* CuAu₅ in P4/mmm: rVV10 calculated electronic band gap 0.00 eV
* In5AlN6 in P3m1: r²SCAN heat of formation -0.28 eV atom⁻¹
* MoS₂ in P4₂/mnm: r²SCAN density of states N(E) averaged over approximately EF ± 0.2 eV 0.604 states/eV per atom
* NbP2 in P6/mmm: SCAN volume 14.7 Å³ per atom